Calculated properties

With HSEsol, we obtain for tetragonal KLiZnTe2(100) surface (I-4m2, No. 119) (film 8.7 angstroms in thickness) a CBM depth below vacuum of 3.0 eV.
Calculations on tetragonal Rb2TeCl6(101) surface (I4/m, No. 87) (film 11.8 angstroms in thickness) with mBEEF yield a valence band maximum below the vacuum level of 6.7 eV.
Calculations on the neutral point defect V_Zn (10-fold site) in monoclinic Sc2PdZn5 (P2_1/m, No. 11) (32-atom supercell, referenced to the pure elements) with r2SCAN (remark: doubtful: it includes the strain energy of another functional's geometry) yield an E_form of 0.6 eV.
With PET-OMat-S (machine-learned potential), we obtain for tetragonal Mn4Fe4Co (I4/mmm, No. 139) an E_form of 0.1 eV atom⁻¹.
Calculations on monoclinic SrY2F8 (C2, No. 5) with HSE06 yield a lattice parameter a of 13.13 Å, a cell parameter along the b axis of 4.219 Å and a c-axis lattice parameter of 5.620 Å.
With SCAN+rVV10, we obtain for a neutral Al vacancy (6-fold site) in Sr5Al5Sn (P-6m2) (44-atom cell) a D(E) averaged from about 0.4 eV below to about 0.4 eV above EF of 0.338 states/eV per atom.
With rVV10, we obtain for a sheet of rhombohedral Tl2ZrBr6 (R-3, No. 148) (3 monolayers) a CBM depth below vacuum of 4.2 eV.
With MS1, we obtain for tetragonal Mg4Ag3Al (P4/mmm, No. 123) a D(E) averaged from about 0.4 eV below to about 0.4 eV above EF of 0.293 states/eV per atom.